Simulation summary

We ran MS1 on rhombohedral ordered InP₀.₅As₀.₅ (R3m) (+3% biaxial strain in the (0001) plane, other dimensions held) and found that its energy relative to the unstrained cell is 20.21 meV/atom and its mean in-plane stress, positive in tension is 3.735 GPa. We ran r2SCAN on orthorhombic CaO₃ (Aea2) and found that its hole mass (harmonic mean over directions) is 1.985 m_e. We ran PET-OMAD-S (machine-learned potential) on hexagonal V₄SiC₂P (P6̄m2) and found that its elastic constant C44 is 201.6 GPa, its Poisson's ratio (Hill average) is 0.246, its longitudinal speed of sound in a polycrystal is 8.396 km/s, its transverse speed of sound in a polycrystal is 4.875 km/s and its elastic Debye temperature is 725.9 K. We ran HSE06 on ε-ZrH₂ (I4/mmm) and found that its density of states within about 0.4 eV of the Fermi level is 0.176 states/eV per atom. When monoclinic CsRbBi₂S₄ (C2) is calculated with AM05, the formation energy is -0.84 eV/atom. When monoclinic Sr₂Ca₄TeSe₂S₃ (C2) is calculated with r2SCAN, the volume is 27.2 Å³/atom. We ran r2SCAN on HfSSe (P3m1) (+2% biaxial strain in the (0001) plane) and found that its computed smallest direct gap is 1.488 eV. We ran HSE06 on Pb5Ge2S5Se2 (R3m) (on the lattice of Pb5Sn2S5Se2) and found that its computed smallest direct gap is 1.028 eV. We ran WC on HfPtGe2 (P4/nmm) and found that its volume is 16.9 Å³/atom. When zinc-blende MgSe (F-43m) is calculated with PBEsol, the static dielectric constant is 7.2. We ran r2SCAN on orthorhombic KRb₃Pd₂H₄ (Amm2) (-2.4% uniaxial strain along [010]) and found that its energy relative to the unstrained cell is 1.541 meV/atom and its uniaxial stress, positive in tension is -0.923 GPa. When tetragonal PdCu₄ (I4/m) (+0.75% uniaxial strain along [001]) is calculated with MEAM (force field), the lowest optical phonon at the zone centre (negative if imaginary) is 154.5 cm⁻¹. When orthorhombic NbSi₄C₅ (Imm2) is calculated with PET-OMAD-S (machine-learned potential), the formation energy is -0.05 eV/atom. We ran PET-OMat-S (machine-learned potential) on YSc2AlN4 (R-3m) (at 6 GPa) and found that its volume is 11.2 Å³/atom. When cubic Sn₃C₅ (P4̄3m) is calculated with PBEsol, the volume is 12.8 Å³/atom. When SiF4 (I-43m) (at 6 GPa) is calculated with HSE06+D3, the computed band gap is 10.42 eV.